Within HSE06 on r2SCAN geometries, an O atom (bonded to 1 In, 1 Ga and 2 Zn at 1.77 to 2.38 Å) in amorphous-phase InGaZnO4 (defect-free, quenched sample 8) (remark: such values missed their lab check; a learned potential made the glass) is found to have a C_Q(¹⁷O) of -3.42 MHz.